First-principles data

BiSbTe3 in R3m, sheet, 3 layers by PBEsol+D3(BJ) → electron effective mass m* 0.08 m0
WN (10-10) in P63mc, 10.0 Å film by PW91 → density of states within about 0.4 eV of the Fermi energy 0.603 states/eV per atom
NiBiP in Pca21 by r²SCAN (remark: doubtful: it includes the strain energy of another functional's geometry) → ΔHf -0.1 eV/atom
In6P5As in C222, neutral P interstitial, 24-atom cell by PBE (remark: doubtful) → net μ_spin per cell 0.428 Bohr magnetons, maximum site-projected spin moment 0.054 Bohr magnetons
CaMg2 in P63/mmc, neutral Ca vacancy, 36-atom cell by PBEsol → density of states within about 0.4 eV of the Fermi energy 0.671 states/eV per atom
CuO in P42/mmc, (101) surface, 7.7 Å film by PBE → γ_surf 0.6 J/m²
WS2, atomically thin sheet by PBEsol → ionization potential 5.7 eV
Co2Al3 (100) in C2/m, 3.7 Å film by PBEsol → γ_surf 1.5 J/m²